Calculated properties

- potassium rubidium sulfide (K₅RbS₆) [Amm2, #38]: PBEsol0 computed width of the largest electronic gap close to EF 3.310 eV, computed energy gap between occupied and unoccupied states 3.310 eV